β-Al₀.₂₅Ga₁.₇₅O₃/β-In₀.₂₅Ga₁.₇₅O₃ heterojunction (substrate: β-Ga₂O₃(2̄01)) by a dielectric-dependent hybrid with spin–orbit coupling (remark: this method failed a lab check: barrier for holes) -> hole barrier from the first layer into the second -0.167 eV
P-3m1 Nd2O3(0001) on P4/nmm NdOCl(001) by r²SCAN+rVV10 -> work of separation 0.343 J/m², shortest distance across 3.01 Å, interface dipole 0.0582 eV
YScO₃(100) [Pnma] on a MgAl₂C₂(101̄1) [P3̄m1] substrate by r²SCAN+rVV10 with HSE06 band edges -> valence offset (film less substrate) -3.29 eV, conduction offset (film less substrate) 0.484 eV
MgWO₄(010) [P2/c]/CuInS₂(101) [I4̄2d] stack by r²SCAN+rVV10 -> work of separation 0.436 J/m², shortest distance across 2.05 Å, interface dipole -0.392 eV
NbN(100) contact to 1L-MoSSe (S side down) by r²SCAN+rVV10 -> unrelaxed work of separation 1.35 J/m², spacing 2.69 Å, work function of the contact 3.20 eV, change of vacuum level on adding the sheet 0.870 eV
Al₂O₃–Ti₃Sn interface by r²SCAN (remark: a learned potential made the glass; this method failed a lab check: effective work function on HfO₂) -> effective work function 3.63 eV
Cu₂O(110) [Pn3̄m]/RbLuSe₂(101̄4) [R3̄m] stack by r²SCAN+rVV10 -> work of separation 1.19 J/m², shortest distance across 2.20 Å, interface dipole 0.893 eV
Ni₂Pd₁₃ [P1̄] by r²SCAN -> formation energy 0.00 eV per atom
Pm-3m PbTiO3(100) on Fd-3m Si(100) by r²SCAN+rVV10 with HSE06 band edges -> valence offset (film less substrate) -2.00 eV, conduction offset (film less substrate) -0.409 eV
AlOF [Pnma], (101) surface by r²SCAN -> surface energy 1.06 J/m²
Hf₂S(0001) [P6₃/mmc]/CaI₂(0001) [P3̄m1] stack by r²SCAN+rVV10 with HSE06 band edges (remark: this method failed a lab check: a barrier's change between two metals on one substrate) -> electron barrier 0.636 eV, hole barrier 3.64 eV
Al(100) [Fm3̄m]/Sb₂Se₃(100) [Pnma] stack by r²SCAN+rVV10 -> shortest distance across 2.35 Å, interface dipole -0.862 eV